Simulation summary

## Zr3HfN(100) slab [No. 31], terminated by 2 Zr, with HfZrN beneath and, on the other side, HfZrN-terminated, with 2 Zr beneath
r2SCAN results
mean surface energy: 2.09 J/m²
mean tensile surface stress averaged over directions: 2.1 N/m

## Ga2Ca3N4(100) slab [No. 15], terminated by half a layer of Ca, with CaN beneath, from the bulk band edges
r2SCAN results
ionization potential: 2.12 eV

## SiSe2 [No. 14], point defect P_Si, site multiplicity 4, Wyckoff letter e, coordinates 0.34 0.15 0.72
HSE06 results
transition level above valence band (+1/0): 1.57 eV
transition level below conduction band (+1/0): 1.52 eV
transition level above valence band (0/-1): 1.94 eV
transition level below conduction band (0/-1): 1.15 eV

## wurtzite AlN [No. 186], point defect S_N
r2SCAN results
transition level above valence band (+1/0): 4.65 eV

## Ca2P2S6 [P21/c], O on S's site, site 4e at 0.08 0.19 0.93, in the growth that favours it most
r2SCAN with HSE06 band edges results
remark: further charges may be stable
formation energy with Fermi level in mid gap: 0.49 eV

## γ-Cu3Sn [Fm-3m], neutral Sn vacancy, Sn-rich
r2SCAN results
remark: Another defect let the crystal relax to a form that is 14 meV per atom lower, so the crystal is unstable at 0 K, and these numbers are for the undistorted form
formation energy: -0.73 eV

## SrBaTeSe(10-14) slab [No. 160], SrTe-terminated, with BaSe beneath, from the bulk band edges
r2SCAN+rVV10 results
electron affinity: 2.54 eV

## In4AsP3 [Amm2], N on P's site, site 4d at 0 0.25 0.62, in the growth that favours it most
r2SCAN+rVV10 with HSE06 band edges results
formation energy with Fermi level at valence band top (charge 0): 1.56 eV
formation energy with Fermi level at valence band top (charge -1): 3.11 eV

## β-Si3N4, O_i-Al_Si
PBE0 results
remark: the host may rearrange around Al_Si–O_i(-3); the host may rearrange around O_i(-2)
binding energy (positive if they attract) (Al_Si(-1) + O_i(-2) → Al_Si–O_i(-3)): -0.62 eV

## Ag2HgGeTe2S2 [C2], (001) surface, ending in half a plane of Hg over Te, from the bulk band edges
HSE06 results
ionization potential: 5.45 eV

## wolframite-type MoNiO4, point defect Vac_Mo^{×}, molybdenum chemical potential at its upper limit
r2SCAN+U results
formation energy: 11.53 eV

## MnOF2(100) slab [No. 14], O-terminated, with O beneath, from the bulk band edges
r2SCAN results
electron affinity: 5.80 eV

## beta-Li3PO4 [Pmn21], Li vacancy, site 2a at 0 0.16 0, in the growth that favours it most
r2SCAN with HSE06 band edges results
remark: further charges may be stable
formation energy with Fermi level at valence band top (charge +1): 2.24 eV
formation energy with Fermi level at valence band top (charge 0): 1.39 eV
formation energy with Fermi level at valence band top (charge -1): 3.52 eV

## Mg3Se2S [Cc], (13-3) surface, ending in Mg3Se2S over Mg3Se2S, from the bulk band edges
HSE06 results
ionization potential: 6.85 eV

## Li2BH6N(01-12) slab [No. 148], terminated by H (out of HN), with half a layer of H, H, N (out of HN) and LiH4 beneath
r2SCAN results
filled surface states above valence top: 0.60 eV
tensile surface stress averaged over directions: 0.0 N/m

## Ruddlesden–Popper Ti2Sr3O7 [No. 139], O vacancy (Vac_O) diffusion, ion charge: -2, path: the easiest
HSE06 on a learned potential's paths results
migration barrier: 0.86 eV